First-principles data

| formula | symmetry | system | functional | remark | result |
|---|---|---|---|---|---|
| clean (111) surface of copper | - | C atom (bonded to O and Ni) of intact adsorbed Ni(CO)4, coverage 1.14 per nm² | r2SCAN on r2SCAN+rVV10 geometries | - | Bader atomic charge q(C) in the electronic ground state 1.07 e; net Bader charge of the core-ionized carbon atom, core-hole charge included 0.37 e; increase in the adsorbate's Bader electron population with the core hole (an overestimate of the charge transfer) 1.01 |
| isolated Pd adatom on the bare NiAl(110) surface | - | unreacted with the surface | RPBE | the same calculation in r2SCAN+rVV10 missed its lab check | binding energy relative to the free atom (positive = bound) 3.19 eV |
| interstitial O atom in the vicinity of the a-HfO2/a-InGa3Zn2O8 interface | - | 3.4 Å into the amorphous HfO2 from interface 2, bonded to 2 Hf + 1 O at charge +2, bonded to 3 Hf at charge -2 | HISS | one site in one model; a metastable level in HSE06; the defect moves or rebonds away from this site; its depth differs with its charge; the same calculation in HSE06 missed its lab check | thermodynamic charge-state transition energy (0/-1) measured from the valence band top of amorphous InGa3Zn2O8 2.23 eV; thermodynamic charge-state transition energy (0/-2) measured from the valence band top of amorphous InGa3Zn2O8 1.99 eV; thermodynamic charge-state transition energy (-1/-2) measured from the valence band top of amorphous InGa3Zn2O8 1.75 eV |
| OH-terminated α-quartz SiO2(0001) (geminal silanols, 9.7 OH/nm²) | - | etch step (*O)SiF3 + FNO(g) → *ONO + SiF4(g) (FNO breaking the last Si-O back bond; once the site has reacted with 1 HF), 1.44 nm² cell | transition-state theory on HSE06-D3(BJ)//r2SCAN+rVV10 with a CCSD(T) cluster correction | r2SCAN+rVV10 missed its lab check on barriers; a lower path may exist | log₁₀ of the barrier-crossing rate (s⁻¹ per free site) from the gas phase at 25 °C and 1 Torr -13.9; log₁₀ of the barrier-crossing rate (s⁻¹ per free site) from the gas phase at 250 °C and 1 Torr -7.7; log₁₀ of the barrier-crossing rate (s⁻¹ per free site) from the gas phase at 600 °C and 1 Torr -4.3; log10 of the first-order rate constant in s⁻¹ for crossing the barrier, starting from an intermediate, at 25 °C -5.4; log10 of the first-order rate constant in s⁻¹ for crossing the barrier, starting from an intermediate, at 250 °C 2.6; log10 of the first-order rate constant in s⁻¹ for crossing the barrier, starting from an intermediate, at 600 °C 6.8 |
| a-In-Si-O (In:Si = 5:1) containing an H_i defect | - | charge +1, as a hydroxyl whose O is bonded to In at 2.14 Å, In at 2.14 Å, In at 2.32 Å, with the next O 1.55 Å from H | DFT (r2SCAN) | a learned potential made the glass; this method's wavenumbers just missed their lab check | harmonic wavenumber of the O–H stretching mode 2700 cm⁻¹; bond length d(O-H) 1.015 Å; net atomic charge of H from Bader analysis 0.63 e |
| Ru2Al3 | I4/mmm | Y diffusion via vacancies, on Al's site, paired with a vacancy of Al | DFT (r2SCAN) | not checked against measurements | binding energy of the solute–vacancy pair (positive values mean binding) 0.43 eV |
| baddeleyite (ZrO2) | - | substitutional Nb impurity at the Zr site, charge -1, spin 1, about C1 symmetry, nucleus: Zr with 7 O at 2.07 to 2.26 Å, 3.43 Å from the atom with the most spin | r2SCAN on HSE06 geometries | - | net unpaired spin inside the atomic Voronoi polyhedron 0.013 electrons |
| single tin atom on the (110) face of niobium | - | - | r2SCAN+rVV10 | - | minimum adatom–Nb distance in the ground-state adsorption geometry 2.80 Å; height above the topmost atom of the clean surface at the most stable adsorption site 2.18 Å; Bader charge in the ground-state adsorption site -0.41 e; abs(μ_spin) on the adatom (Hirshfeld, lowest site) 0.00 μ_B |